Simulation summary

Crystal  Space group  System  Functional  Result
orthorhombic Y$_{2}$Se$_{3}$  Immm  non-spin-polarized  r²SCAN  calculated minimum direct band gap 2.24 eV
KVTeO6  Cc  -  r²SCAN+U  theoretical density 4.18 g/cm³; energy above the convex hull of competing phases 8 meV atom⁻¹